formula  symmetry  case  method  remark  energy of formation [eV]
americium oxychloride  P4/nmm  Cuᵢ (q = 0), 24-atom simulation cell, with respect to the elemental phases  hybrid DFT (HSE06)  doubtful: it includes the strain energy of another functional's geometry  2.35
CaRu₂C₂ (calcium ruthenium carbide)  I4/mmm  V(Ca) (q = 0), 25-atom simulation cell, with respect to the elemental phases  DFT (r2SCAN)  -  2.72
Zr₅Ge₄ (zirconium germanide)  P6₃/mcm  Hᵢ (q = 0), 36-atom host supercell, Zr-rich regime  r²SCAN+D3(BJ)-ATM  -  -0.02
TiNiSi4  C2/m  neutral Ti vacancy, 36-atom cell, from the pure elements  hybrid DFT (HSE06)  doubtful: it includes the strain energy of another functional's geometry  3.03
BaSrSi (barium strontium silicide)  F4̄3m  V(Ba) (q = 0), 24-atom simulation cell, with respect to the elemental phases  MACE-MPA-0 (machine-learned potential)  -  1.80
ScPt5P  P4/mmm  neutral Pt-on-Sc antisite, 28-atom cell, from the pure elements  BEEF-vdW  -  4.85
MgYSn2  I4/mmm  neutral Mg-on-Sn antisite, 36-atom cell, from the pure elements  SevenNet-0 (machine-learned potential)  doubtful: it relaxed to a cell whose proportions differ from the given one's by over 8%  0.39
B1 Ga1 P2  Pmc2₁  Gaᵢ (q = 0), 32-atom simulation cell, with respect to the elemental phases  DFT (PBEsol)  doubtful  3.45
MoCrPt₁₄ intermetallic  P4/mmm  V(Pt) (q = 0) (site 2 of 5), 32-atom simulation cell, with respect to the elemental phases  DFT (PBEsol)  -  1.05
BaMn₂Sn₂ intermetallic  I4/mmm  V(Sn) (q = 0), 25-atom simulation cell, with respect to the elemental phases  hybrid DFT (HSE06)  doubtful: it includes the strain energy of another functional's geometry  3.25
Y₂PdAuAl₄ intermetallic  Amm2  V(Y) (q = 0) (next to 10 Al, 2 Au, 3 Pd and 2 Y), 32-atom simulation cell, with respect to the elemental phases  MS-PBEl  doubtful: it includes the strain energy of another functional's geometry  3.19
ordered RbCuS₀.₅Te₀.₅  Amm2  Cu(Te) (q = 0), 36-atom simulation cell, with respect to the elemental phases  DFT (PBEsol)  -  4.01
Co₇Pd intermetallic  P6̄m2  V(Co) (q = 0) (site 3 of 3), 24-atom host supercell, Co-rich regime  DFT (r2SCAN)  -  1.63
FeRh2S4  I41/amd  neutral Rh vacancy, 28-atom cell, from the pure elements  MACE-MPA-0 (machine-learned potential)  -  1.62
Cd₃HgZn₃S₇ (cadmium mercury zinc sulfide)  R3m  Cd(Zn) (q = 0) (site 3 of 3), 42-atom simulation cell, with respect to the elemental phases  DFT (PBEsol)  -  0.23
Ba3CaFe2O9  P-3m1  neutral Ca-on-Fe antisite, 30-atom cell, from the pure elements  r²SCAN-L  doubtful: it includes the strain energy of another functional's geometry  1.55